rev-vdW-DF2 gives the band of the O-H stretch of hydrogen-bonded OH bonded to Hf and Si (one mode per cell) at the reacting site after the step O-H* + HfBr4 → O-HfBr3* + HBr on α-cristobalite SiO2(101) with 4.9 single silanols per nm² (1.6 nm² cell) (remark: not checked against measurements; the product may have lower forms) an infrared intensity (per cell, field normal to the surface) of 0.8 km/mol.

HISS gives the point defect Ag_Ga in monoclinic Ga2O3 (6-fold O-coordinated Ga site, mean distance 2.00 Å, total magnetic moment 0 μB for q = +2 and 1 μB for q = +1) (remark: a lower electronic state was found; the host also self-traps holes; such barriers missed their lab check, and real ones can be far lower) a classical capture barrier from the configuration-coordinate curves (hole capture at charge +1) of 0.05 eV and a Marcus capture barrier (hole capture at charge +1) of 0.05 eV.

harmonic transition-state theory on optB88-vdW//rev-vdW-DF2 predicts that the reaction Ir(EtCp)* + O* → Ir(cyclo[C(CHCH3)CHCHCHCH])* + OH* on Ir(211) (remark: the same calculation in rev-vdW-DF2 missed its lab check on barriers) has a log10 of the forward rate constant in s⁻¹ (200 °C, per site at unit coverages) of 1.9, a log10 of the forward rate constant in s⁻¹ (300 °C, per site at unit coverages) of 4.0, a log10 of the forward rate constant in s⁻¹ (400 °C, per site at unit coverages) of 5.4 and a log10 of the backward rate constant in s⁻¹ (300 °C, per site at unit coverages) of -0.2.

HISS predicts that the N_O defect in a-In-Zn-O (In/Zn = 1/3) (local environment of the original O: three In–O bonds (2.08, 2.11, 2.35 Å), one Zn–O bond (2.15 Å)) (remark: a learned potential made the glass; not checked against measurements, and a related check on crystals missed; a single hole may be bound too weakly; one site in one model) has an effective correlation energy U of -0.53 eV.

DFT (r2SCAN) gives Ge at the Σ17 (530)[001] symmetric tilt grain boundary in bcc Mo (one solute atom per 0.87 nm²) (remark: only its sign was checked against measurements) a Rice-Wang change in the work of separation per solute atom (negative if embrittling) (solute at its most stable site on either fracture surface) of -1.69 eV and a change in the work of separation per area (solute at its most stable site on either fracture surface) of -0.31 J/m².

DFT (r2SCAN) gives a Zn atom (bonded to 5 O at 2.00 to 2.21 Å) in non-crystalline In–Ga–Zn oxide with [In]:[Ga]:[Zn] = 1:3:6 (pristine, quenched model 1) (remark: such values missed their lab check; a learned potential made the glass; the sign means little, as η is near 1) a quadrupole coupling C_Q of ⁶⁷Zn of -19.0 MHz and a field-gradient asymmetry η of 0.94.

DFT (r2SCAN) gives Sc on Ga's site in wurtzite GaN (space group P63mc) (in its lowest form at each charge) (remark: not checked against measurements) a relaxation volume (charge 0) of 5.6 Å³, a slope of the formation energy with tensile biaxial strain in the (001) plane (charge 0) of -133 meV/% and a slope of the formation energy with tensile strain under uniaxial stress along [100] (charge 0) of -45 meV/%.

DFT (r2SCAN) gives a Zn atom (bonded to 4 O at 1.90 to 2.17 Å) in non-crystalline In–Ga–Zn oxide with [In]:[Ga]:[Zn] = 2:1:3 (pristine, quenched model 1) (remark: such values missed their lab check; a learned potential made the glass) a quadrupole coupling C_Q of ⁶⁷Zn of 28.4 MHz and a field-gradient asymmetry η of 0.53.

HSE06 on r2SCAN geometries predicts that a Ga atom (bonded to 4 O; to 5 O without the defect; 2.81 Å from the defect) at interstitial H (charge -1; as a hydroxyl; nearest metals Ga at 2.5 Å, Ga at 2.6 Å, Zn at 2.6 Å, In at 2.7 Å and Ga at 2.8 Å) in non-crystalline InGaZnO4 formed by cooling at 270 kelvin per picosecond (remark: such values missed their lab check; a learned potential made the glass; it may ionize in a larger cell; metals trap two of the electrons, and in HSE06 such forms are almost never as stable as charge +1; includes a lasting rearrangement of the glass) has a quadrupole coupling C_Q of ⁷¹Ga of -16.2 MHz.

DFT (r2SCAN) gives an O atom (bonded to 1 Ga and 2 Zn; 2.78 Å from the defect) at an O vacancy holding one H (charge +1; as H on metal; the missing O was bonded to 3 Ga; nearest metals Ga at 1.7 Å, Ga at 2.0 Å, Ga at 2.2 Å, Ga at 3.5 Å and Ga at 3.5 Å) in non-crystalline In–Ga–Zn oxide with [In]:[Ga]:[Zn] = 1:3:2 (remark: such values missed their lab check; a learned potential made the glass) a quadrupole coupling C_Q of ¹⁷O of 5.82 MHz and a field-gradient asymmetry η of 0.62.

DFT (r2SCAN) predicts that SnO2 (P42/mnm) with Ge on 4.17% of the Sn sites (1.1×10²¹ cm⁻³) (periodic array of neutral dopants, at the undoped r2SCAN lattice, no spin-orbit coupling) (remark: the same calculation in HSE06 missed its lab check) has a calculated change in the band gap on doping (between the host-like band edges) of -0.136 eV.

transition-state theory on optB88-vdW//r2SCAN+rVV10 predicts that the reaction [C4H7O2]* + Hf(NMe2)4 → NMe2* + [C4H7O2]Hf(NMe2)3 (Hf(NMe2)4 = tetrakis(dimethylamido)hafnium) at a full inhibitor layer of butanoic acid (bound by nPrCOOH + NH2* → C4H7O2* + NH3; 4.3 per nm²) on amorphous Si3N4 film surface with NH2 and NH site densities of 4.3 and 4.3 nm⁻², respectively (surface cell area 1.16 nm², p = 10 Pa) (remark: not checked against measurements; from a constrained structure, not a true saddle; its edge-sharing tetrahedra may be unusually reactive; one patch of a glass that a learned potential made; the slab has a lower form; with estimated vibrations) has a Arrhenius activation energy of the reaction from the adsorbed state (250 °C) of 4.92 eV, a log10 of the rate constant of the reaction from the adsorbed state in s⁻¹ (250 °C) of -38.8 and a log10 of the reaction probability per collision (250 °C) of -49.1.

rev-vdW-DF2 gives cyclo[CH2CH2CH2CH2CH2CH] adsorbed on Si-terminated Mo3Si(110) a net Bader charge on the adsorbate of -0.59 e, a work function change on adsorption (one adsorbate per 1.35 nm²) of -0.42 eV and a highest harmonic wavenumber of the adsorbate of 2965 cm-1.

scalar-relativistic MP2 predicts that the Cu–Rb pair (neutral atoms, isolated) (lowest-energy state found, classical scattering from the repulsive branch, as a function of c.m. collision energy) (remark: not checked against measurements) has a momentum-transfer cross section (at 100 eV) of 3.81 Å², a momentum-transfer cross section (at 300 eV) of 2.39 Å², a momentum-transfer cross section (at 1000 eV) of 1.36 Å² and a momentum-transfer cross section (at 3000 eV) of 0.707 Å².

r2SCAN+rVV10 gives the (010) surface of polar orthorhombic (Pca21) ZrO2 (polar axis c, bare, lowest termination found) (remark: not checked against measurements) a surface energy of 1.96 J/m².

DFT (LDA) gives magnesium- and tantalum-codoped wurtzite AlN, with 16.7% and 8.33% of cation sites occupied, respectively (zero external stress, single Al36Mg8Ta4N48 SQS cell, lowest-lying free (unconstrained) switching path found, 48-f.u. cell) (remark: not checked against measurements) a switching barrier of 81.0 meV per formula unit.

ωB97M-V//ωB97X-D3(BJ) predicts that gaseous NH2CH2CH2CH2CH2 (remark: not checked against measurements) has an adiabatic electron affinity of 0.24 eV.

r2SCAN on r2SCAN+rVV10 geometries gives a C atom (bonded to 3 H and N; one of 2 alike) of intact adsorbed HNMe2 on clean NiAl(110) slab (θ = 1.08 nm⁻²) (remark: the hole is probably overscreened in this small cell) a Bader charge of C (with the core hole, counting its charge) of -0.81 e and an adsorbate's gain of Bader electrons with the core hole (which overstates the charge transfer) of 0.34.

RPBE + harmonic transition-state theory on rescaled r2SCAN geometries and vibrations predicts that O migration by the interstitial mechanism in TiSi (space group Pnma) (in the fastest direction, along [010], under 1 bar of O2, as if the solution stayed dilute and no compound formed) (remark: not checked against measurements; beyond the dilute limit, so only a formal value) has a log10 of the permeability in atoms/(m s) (100 °C) of 20.0, a log10 of the permeability in atoms/(m s) (400 °C) of 18.9 and a log10 of the permeability in atoms/(m s) (800 °C) of 18.4.

DFT (r2SCAN) predicts that an O atom (bonded to 1 In and 2 Ga; 2.98 Å from the defect) at an O vacancy (charge +2; the missing O was bonded to 1 In and 3 Ga; nearest metals In at 2.0 Å, Ga at 2.3 Å, Ga at 2.5 Å, Ga at 2.6 Å and Ga at 2.9 Å) in a-InGaO (In:Ga = 1:1) (remark: such values missed their lab check; a learned potential made the glass) has a quadrupole coupling C_Q of ¹⁷O of 5.42 MHz and a field-gradient asymmetry η of 0.31.

ωB97X-D3(BJ) predicts that the reactant complex of the gas-phase oxidative addition Ir(acac) + SiH2Cl2 → Ir(SiH2Cl)(acac)Cl (singlet; acac: acetylacetonate) has an entropy at 298 K and 1 bar relative to the separated reactants of -160.9 J/(mol K) and a total Hirshfeld charge on the first reactant's atoms of -0.15 e.

PBEsol on r2SCAN geometries gives P on N's site at the I2 stacking fault on (0001) in AlN (space group No. 186) (q = 0) (remark: not checked against measurements) a segregation energy (on the site nearest the fault plane, negative if bound) of -0.259 eV.

optB88-vdW//r2SCAN+rVV10 gives the reaction Mo(C6H6)2 → Mo(C6H6)* + C6H6 at a full inhibitor layer of acetylacetone (enol) (bound by Hacac + OH* → C5H7O2* + H2O; 3.6 per nm²) on amorphous Al2O3 film surface with an areal OH density of 7.2/nm² (cell footprint 1.11 nm²) (remark: not checked against measurements; a structure isn't fully relaxed; one patch of a glass that a learned potential made; the slab has a lower form) a reaction energy (from the separated reactants to the adsorbed products) of 0.37 eV and a reaction energy (from the separated reactants to the separated products) of 1.02 eV.

DFT-PBEsol gives Cu (space group No. 225) (under hydrostatic tension) a hydrostatic tensile stress (at 12% mean linear strain) of 24.0 GPa, a hydrostatic tensile stress (at 14% mean linear strain) of 24.2 GPa, a hydrostatic tensile stress (at 16% mean linear strain) of 24.0 GPa and a hydrostatic tensile stress (at 18% mean linear strain) of 23.5 GPa.

optB88-vdW//rev-vdW-DF2 predicts that the decomposition of adsorbed Ti(N(CH3)2)Cl2 to adsorbed TiCl2 and N(CH3)2 on the aluminum-terminated (110) surface of γ-TiAl (remark: the same calculation in rev-vdW-DF2 missed its lab check) has an activation barrier from the adsorbed reactant of 0.92 eV.

r2SCAN+rVV10 in VASP gives AlMe2(OiPr) adsorbed on Si(110), with one H on each top Si atom (molecularly adsorbed at 0.80 per nm²) (remark: not checked against measurements; counts from the monomer, though the vapour can be largely dimers) an adsorption energy (negative if bound) of -0.56 eV.

DFT (r2SCAN) gives Lu-doped wurtzite AlN with Lu on 8.33% of cation sites (stress-free, Al44Lu4N48 SQS supercell, one configuration, monodomain) (remark: not checked against measurements) a piezoelectric constant e33 of 1.65 C/m², a piezoelectric constant e31 of -0.62 C/m², a piezoelectric constant e15 of -0.29 C/m² and a piezoelectric constant e31,f of a clamped film of -1.20 C/m².

hybrid DFT (HSE06) predicts that (O2)_i in amorphous In–Ga–Zn–O (In:Ga:Zn = 4:2:3) (at a void-edge site hosting molecular O2 (S = 1) at q = 0, neither O coordinated to a metal) (remark: a learned potential made the glass; not checked against measurements, and a related check on crystals missed; one site in one model) has a transition level below conduction band (0/-2) of 0.75 eV, a transition level below conduction band (0/-1) of 1.03 eV and a transition level below conduction band (-1/-2) of 0.47 eV.

r2SCAN on HSE06 geometries gives the point defect Mn_Si in 4H-SiC (4H polytype, charge -2, spin 5/2, on the hexagonal site of Si, about C3v symmetry, nucleus: Mn with 4 C at 2.06 to 2.07 Å, part of the defect and with the most spin) a net spin on the atom (in its Voronoi cell) of 4.185 electrons.

DFT (r2SCAN) predicts that Ru (space group No. 194) (under (10-10)[-12-10] shear, all other stress components relaxed) (remark: not checked against measurements; in r2SCAN an instability sets in before the peak) has an engineering shear strain at the peak stress of 17.5 %.

optB88-vdW//rev-vdW-DF2 gives CH3C(O)CHC(CH2)O* + O* → CH2C(O)CHC(CH2)O* + OH* on Rh(111) (remark: not checked against measurements) a reaction energy (each species adsorbed separately) of -0.04 eV.

rev-vdW-DF2 predicts that pseudomorphic Os/Zr(0001) (remark: the same calculation in r2SCAN+rVV10 missed its lab check on wetting) has an energy per atom to add monolayer 1 from the unstrained bulk metal (negative if it wets) of 0.81 eV, an energy per atom to add monolayer 2 from the unstrained bulk metal of 1.84 eV, a change in surface energy from the first monolayer, against the bulk metal of 1.45 J/m², a binding energy per atom of the first monolayer against free atoms (positive if bound) of 7.91 eV and an energy per atom to bury the first monolayer under the substrate's top layer of -0.67 eV.